Task: estimate the r2SCAN+rVV10 result for Pnma YCuS2(100) on F-43m AlSb(100).
Answer: minimum atom–atom distance between film and substrate 2.24 Å and dipole potential step across the interface -0.48 eV

Task: estimate the r2SCAN+rVV10 with HSE06 band edges result for R-3m GeSb2Te4(0001) on P21/m V2O5(001).
Answer: valence band offset (film relative to the substrate) 2.48 eV

Q: What does r2SCAN+rVV10 give for Ag(001)/NiSi(011)?
A: The work of interfacial separation per unit area is 2.16 J/m2, the W_adh (upper limit 2 × metal surface energy) is 2.16 J/m2, the wetting angle θ is 48 ° and the interfacial distance is 1.80 Å.

Q: What does r2SCAN+rVV10 give for I4/mcm Ir3Si(001) on Ibam Ba2ZnBi2(010) (remark: this method failed a lab check: work of separation)?
A: The interface separation energy is 2.13 J/m2.

Q: What does HSE06 give for PtSi(110)/Si₀.₅Ge₀.₅(111) interface with B substituted for Ge or Si (1.25×10¹⁴ per cm²) (remark: the Fermi level reaches a band edge; an idealized interface; the same calculation in r2SCAN failed its lab check)?
A: The change in the conduction-band Schottky barrier with dopant segregation (doped − undoped) is 0.01 eV.

Q: What does r2SCAN+rVV10 give for rhombohedral BaTiF₆(11-20) grown on rhombohedral Ga₂O₃(0001)?
A: The interface separation energy is 0.49 J/m2, the minimum atom–atom distance between film and substrate is 1.99 Å and the dipole potential step across the interface is -0.76 eV.

Q: What does r2SCAN give for a Mg/SiGe(001) stack?
A: The energy per unit interface area is 0.41 J/m2.

Q: What does HSE06 + spin-orbit coupling give for an Al₀.₅₆₂₅Ga₀.₄₃₇₅As₀.₁₈₇₅P₀.₈₁₂₅/Al₀.₃₁₂₅Ga₀.₆₈₇₅As₀.₂₅P₀.₇₅ heterostructure on GaP(001)?
A: The conduction band offset (second layer relative to the first layer) is 0.142 eV, the valence band offset (first layer relative to the second layer) is -0.194 eV, the theoretical band gap of the first layer is 2.044 eV and the theoretical band gap of the second layer is 1.993 eV.

Q: What does r2SCAN+rVV10 give for tetragonal MoO₂(101) grown on cubic ZnSe(110) (remark: this method failed a lab check: work of separation)?
A: The interface separation energy is 0.58 J/m2.

Task: estimate the r2SCAN+rVV10 with HSE06 band edges result for a rhombohedral KHoS₂(0001)/orthorhombic BaZnOS(011) heterostructure (remark: 4f levels left out).
Answer: valence band offset (film relative to the substrate) 0.47 eV and conduction band offset (film relative to the substrate) 0.27 eV

Q: What does r2SCAN with HSE06 band edges give for Be on Ge(111)?
A: The electron Schottky barrier is 0.71 eV and the hole Schottky barrier is -0.05 eV.

Q: What does r2SCAN+rVV10 with dielectric-dependent hybrid r2SCAN band edges give for a tetragonal CdSnAs₂(100)/tetragonal CdSnP₂(100) heterostructure, fit 2 (remark: not checked against measurements)?
A: The valence band offset (film relative to the substrate) is 0.42 eV and the conduction band offset (film relative to the substrate) is -0.68 eV.

Q: What does r2SCAN+rVV10 give for Sn(100)/MgWO₄(−111) (remark: this method failed a lab check: a work of adhesion's change between two substrates)?
A: The work of interfacial separation per unit area is 0.37 J/m2, the W_adh (upper limit 2 × metal surface energy) is 0.37 J/m2 and the wetting angle θ is 112 °.

Task: estimate the r2SCAN+rVV10 with HSE06 band edges result for R-3m Y2C(0001) on Pnma CaSc2O4(100) (remark: this method failed a lab check: a barrier's change between two metals on one substrate).
Answer: electron Schottky barrier 1.17 eV and hole Schottky barrier 4.03 eV

Q: What does r2SCAN give for In substituting for Si at the type-A NiSi₂(111)/Si(111) interface (1.95×10¹⁴ per cm²) (remark: an idealized interface; this method failed its lab check)?
A: The E(Si site, interior of Si) − E(main interface site) is 0.77 eV, the energy for Si-site substitution in the sixth atomic plane of Si with respect to the main interfacial site is 0.76 eV, the energy at the substitutional site in the third Si atomic layer relative to the main interface site is 0.71 eV, the total energy with the impurity replacing Si in the first atomic layer of Si minus that with it at the main interface site is 0.68 eV, the relative energy E_rel at the silicon site in the 1st atomic plane of NiSi₂ (main interface site taken as zero) is 0.00 eV and the solute energy measured from the principal interface site (substitutional for Si, third NiSi₂ atomic plane) is 0.53 eV.

Q: What does r2SCAN give for a-Zr₀.₈Ga₀.₂O₁.₉ on top of 4H-SiC (remark: a learned potential made the glass)?
A: The dielectric layer mass density is 5.136 g/cm3 and the high-frequency dielectric constant of the insulator is 4.244.

Q: What does r2SCAN+rVV10 give for orthorhombic Cu₃Sn(100) grown on orthorhombic YFeO₃(110)?
A: The minimum atom–atom distance between film and substrate is 1.95 Å and the dipole potential step across the interface is 0.32 eV.

Q: What does HSE06 + spin-orbit coupling give for a CdS₀.₄₃₇₅Te₀.₅₆₂₅/GaSb heterostructure on GaSb(110)?
A: The valence band offset (first layer relative to the second layer) is -0.999 eV, the theoretical band gap of the first layer is 1.251 eV and the theoretical band gap of the second layer is 0.593 eV.

Task: estimate the r2SCAN+rVV10 result for Pd(001)/diamond-structured C(110).
Answer: interfacial distance 1.75 Å

Task: estimate the r2SCAN with HSE06 band edges result for a HfSi₂/Si(001) stack, with segregated Y (remark: this method failed its lab check).
Answer: electron Schottky barrier 0.31 eV and hole Schottky barrier 0.81 eV

Task: estimate the r2SCAN result for Bi₃Ag/a-HfO₂ (remark: a learned potential made the glass; this method failed a lab check: effective work function on HfO₂).
Answer: gate electrode EWF 4.362 eV

Task: estimate the r2SCAN+rVV10 result for orthorhombic AgCuS(010) grown on chalcopyrite CuBS₂(110).
Answer: interface separation energy 0.56 J/m2, minimum atom–atom distance between film and substrate 1.92 Å and dipole potential step across the interface 0.60 eV

Q: What does r2SCAN+rVV10 with HSE06 band edges give for Ir(111)/ZnTiO₃(10−14)?
A: The electron Schottky barrier is 1.79 eV.

Task: estimate the r2SCAN result for crystalline Rh₃Hf/a-HfO₂, with 7 O/nm² at the interface (remark: a learned potential made the glass; this method failed its lab check).
Answer: gate electrode EWF 4.937 eV